Calculated properties

Q: What does scalar-relativistic CCSD(T) give for a pair of neutral Ni and Mo atoms in vacuum (lowest state found, referenced to the free atoms) (remark: not checked against measurements)?
A: The energy relative to the separated atoms at R = 0.3 Å is 7608.4 eV, the energy relative to the separated atoms at R = 0.35 Å is 5102.9 eV, the energy relative to the separated atoms at R = 0.4 Å is 3549.5 eV, the energy relative to the separated atoms at R = 0.45 Å is 2525.7 eV, the energy relative to the separated atoms at R = 0.5 Å is 1848.3 eV and the energy relative to the separated atoms at R = 0.7 Å is 542.8 eV.

Task: estimate the scalar-relativistic MP2 result for a pair of neutral Se and Cd atoms in vacuum (lowest state found, referenced to the free atoms) (remark: not checked against measurements).
Answer: energy relative to the separated atoms at R = 2.4 Å -0.844 eV

Task: estimate the scalar-relativistic ωB97M-V result for a pair of neutral B and Tl atoms in vacuum (lowest state found, referenced to the free atoms) (remark: not checked against measurements).
Answer: energy relative to the separated atoms at R = 0.5 Å 675.1 eV, energy relative to the separated atoms at R = 0.6 Å 389.8 eV and energy relative to the separated atoms at R = 0.7 Å 228.6 eV

Task: estimate the scalar-relativistic PBE0 result for a pair of neutral Ag and Te atoms in vacuum (lowest state found, referenced to the free atoms) (remark: not checked against measurements).
Answer: energy relative to the separated atoms at R = 0.8 Å 682.6 eV, energy relative to the separated atoms at R = 0.9 Å 433.5 eV, energy relative to the separated atoms at R = 1 Å 278.2 eV, energy relative to the separated atoms at R = 1.1 Å 177.5 eV, energy relative to the separated atoms at R = 1.2 Å 113.0 eV and energy relative to the separated atoms at R = 1.3 Å 72.31 eV

Q: What does scalar-relativistic r2SCAN give for a pair of neutral Ca and Ta atoms in vacuum (lowest state found, referenced to the free atoms) (remark: not checked against measurements)?
A: The energy relative to the separated atoms at R = 0.3 Å is 8334.2 eV, the energy relative to the separated atoms at R = 0.35 Å is 5558.3 eV, the energy relative to the separated atoms at R = 0.4 Å is 3814.8 eV, the energy relative to the separated atoms at R = 0.45 Å is 2664.8 eV, the energy relative to the separated atoms at R = 0.5 Å is 1905.4 eV and the energy relative to the separated atoms at R = 0.6 Å is 1046.3 eV.

Q: What does scalar-relativistic Hartree-Fock give for a pair of neutral Br and Sr atoms in vacuum (lowest state found, referenced to the free atoms) (remark: not checked against measurements)?
A: The energy relative to the separated atoms at R = 0.3 Å is 8484.5 eV, the energy relative to the separated atoms at R = 0.35 Å is 5747.7 eV, the energy relative to the separated atoms at R = 0.4 Å is 3976.6 eV, the energy relative to the separated atoms at R = 0.45 Å is 2862.0 eV, the energy relative to the separated atoms at R = 0.5 Å is 2138.5 eV and the energy relative to the separated atoms at R = 0.6 Å is 1157.0 eV.

Q: What does scalar-relativistic MP2 give for an isolated pair of neutral S and Ta atoms (lowest electronic state found, relative to the separate atoms) (remark: not checked against measurements; lacks spin-orbit coupling, which matters here)?
A: The energy relative to the separated atoms at R = 1.6 Å is 2.142 eV, the energy relative to the separated atoms at R = 1.8 Å is -3.872 eV and the energy relative to the separated atoms at R = 2 Å is -5.663 eV.

Task: estimate the scalar-relativistic Hartree-Fock result for a pair of neutral Si and Ga atoms in vacuum (lowest state found, referenced to the free atoms) (remark: not checked against measurements).
Answer: energy relative to the separated atoms at R = 0.5 Å 856.4 eV, energy relative to the separated atoms at R = 0.6 Å 501.3 eV, energy relative to the separated atoms at R = 0.7 Å 286.7 eV, energy relative to the separated atoms at R = 0.8 Å 167.8 eV, energy relative to the separated atoms at R = 0.9 Å 103.2 eV and energy relative to the separated atoms at R = 1 Å 66.70 eV